Computed values

We ran r2SCAN+rVV10 on the fluorinated (010) face of β-phase Ga$_{2}$O$_{3}$ in a rearranged configuration with both terminal and bridging F atoms, after adsorbing 0.7 molecules of HF per square nanometer (1.37 nm^2 surface supercell) (remark: a rebuilt layer, which a real surface needn't reach; from a provisional projection) and found that its mean F-Ga ICOHP for added F bonded to 1 Ga is -6.76 eV and its mean ICOBI per F–Ga bond, added F with 1 Ga neighbours is 0.61.

When GaN(0001) with 75% of the surface Ga atoms terminated by OH and 25% by H$_{2}$O, after replacement of 5.7 OH/nm² with F (1.05 nm^2 surface supercell) is calculated with r2SCAN+rVV10 (remark: from a provisional projection; the polar slab has an unscreened field; the starting surface has a lower form), the mean F-Ga ICOHP for added F bonded to 1 Ga is -6.74 eV and the mean ICOBI per F–Ga bond, added F with 1 Ga neighbours is 0.61.